Na3As (P63/mmc, no. 194), sodium vacancy, 4f site at (1/3, 2/3, 0.58)
functional: HSE
remark: further charges may be stable
transition level above valence band (0/-1): 0.12 eV
transition level below conduction band (0/-1): 0.62 eV

4H-SiC (P63mc), Be on Si's site
functional: HSE
remark: shallow levels aren't counted
highest stable charge: 0 e
lowest stable charge: -2 e

MoYBa2O6 (P-1, no. 2), (001) slab, O-terminated, with 2 Ba beneath, from the bulk band edges
functional: HSE
ionization energy: 2.5 eV

ordered TiGe0.25Si1.75 (P-1, no. 2), dilute carbon incorporated on the silicon sublattice
functional: r²SCAN
remark: with a chemical potential of -0.05 eV for the replaced atom
heat of solution from its element: 2.12 eV